Q: What does DFT (r2SCAN) give for Ba2TiO3(TeO3) (R3, #146)?
A: The density is 5.97 g/cc, the energy relative to competing phases is 102 meV atom⁻¹ and the atomization energy per atom is 5.46 eV per atom.

Q: What does r²SCAN+U give for SrBiMn2O6 (P2_1/m, #11)?
A: The density is 7.24 g/cc, the energy relative to competing phases is 14 meV atom⁻¹ and the total density of states (TDOS) at EF is 0.13 per eV per atom.

Task: estimate the DFT (PBE) result for Ca2ZnN2 (I4/mmm, #139).
Answer: density 3.54 g/cc, energy relative to competing phases -129 meV atom⁻¹ and atomization energy per atom 3.80 eV per atom

Task: estimate the DFT (PBE) result for TbFe2Si2 (I4/mmm, #139).
Answer: density 7.23 g/cc, energy relative to competing phases -67 meV atom⁻¹ and total density of states (TDOS) at EF 0.87 per eV per atom

Task: estimate the r²SCAN+U+rVV10 result for Na2CrO3 (Fddd, #70).
Answer: density 3.96 g/cc and energy relative to competing phases 50 meV atom⁻¹

Q: What does r²SCAN+U give for CoFeVO4 (Pm, #6)?
A: The density is 5.12 g/cc and the energy relative to competing phases is 20 meV atom⁻¹.

Task: estimate the r²SCAN+U result for Li2Fe3RuO8 (C2/m, #12).
Answer: density 4.74 g/cc and energy relative to competing phases 37 meV atom⁻¹

Task: estimate the DFT (r2SCAN) result for EuLu3Al4 (I4/mmm, #139).
Answer: density 7.26 g/cc, energy relative to competing phases 56 meV atom⁻¹, atomization energy per atom 4.06 eV per atom and total density of states (TDOS) at EF 0.45 per eV per atom